1. Zr5Sn3N (P63/mcm), (11-22) surface: r2SCAN ΔE_ads of undissociated H2 at the r²SCAN level -0.43 eV
2. tetragonal ScNbGe (scandium niobium germanide) (No. 139), (001) face: r2SCAN ΔE_ads of undissociated H2 at the r²SCAN level -0.19 eV
3. rocksalt scandium arsenide (100) surface: r2SCAN ΔE_ads of undissociated H2 at the r²SCAN level -0.14 eV
4. monoclinic magnesium niobate (101) surface (No. 14): r2SCAN ΔE_ads of undissociated H2 at the r²SCAN level -0.25 eV
5. perovskite lutetium nickelate (11-3) surface (No. 62): r2SCAN ΔE_ads of undissociated H2 at the r²SCAN level -0.19 eV
6. stannite GaZn2CuSe4 (102) surface (No. 121): r2SCAN ΔE_ads of undissociated H2 at the r²SCAN level -0.05 eV
7. La2W2O9 (P-1), (100) surface: r2SCAN ΔE_ads of undissociated H2 at the r²SCAN level -0.11 eV
8. monoclinic MgZn2Te3 (magnesium zinc telluride) (No. 9), (010) face: r2SCAN ΔE_ads of undissociated H2 at the r²SCAN level -0.10 eV
9. hexagonal Hf-Co-Al compound Hf6CoAl2 (11-20) surface (No. 189): r2SCAN ΔE_ads of undissociated H2 at the r²SCAN level -0.42 eV
10. BaCdTl3 (I4mm), (112) surface: r2SCAN ΔE_ads of undissociated H2 at the r²SCAN level -0.08 eV
11. tetragonal Ti4TaN4 (titanium tantalum nitride) (No. 87), (001) face: r2SCAN ΔE_ads of undissociated H2 at the r²SCAN level -0.13 eV
12. monoclinic V5Te4 (vanadium telluride) (No. 12), (20-1) face: r2SCAN ΔE_ads of undissociated H2 at the r²SCAN level -0.26 eV
13. hexagonal Zr-Ni-Al compound ZrNiAl (11-21) surface (No. 189): r2SCAN ΔE_ads of undissociated H2 at the r²SCAN level -0.54 eV
14. Mn5Si3-type Zr5Si3 (0001) surface: r2SCAN ΔE_ads of undissociated H2 at the r²SCAN level -0.31 eV
15. gasparite-(La) (lanthanum arsenate), (010) face: r2SCAN ΔE_ads of undissociated H2 at the r²SCAN level -0.10 eV
16. black dioptase (copper metasilicate) (No. 148), (10-11) face: r2SCAN ΔE_ads of undissociated H2 at the r²SCAN level -0.22 eV